Calculated properties

At the MACE-MPA-0 (machine-learned potential) level, C15 TaV2 in Fd-3m (+1% uniaxial strain along [001]) shows an E_strain of 1.291 meV/atom and a uniaxial normal stress (compression negative) of 2.728 GPa.

At the PBEsol level, KSn2AsBr2 in P-6m2, hexagonal (strained +3.6% in shear between [0001] and [11-20]) shows an E_strain of 2.270 meV/atom and a τ_shear of 0.673 GPa.

At the PBE+D3(BJ) level, Sb2OSe2 in P4/nmm, tetragonal (uniaxial [100] strain of -2%) shows an E_strain of 2.432 meV/atom and a uniaxial normal stress (compression negative) of -1.766 GPa.

According to LDA, CuInAsCl in I212121, orthorhombic ((100) plane strained biaxially by +2%, remaining dimensions unchanged) has an E_strain of 5.729 meV/atom and an average in-plane stress (tensile positive) of 1.855 GPa.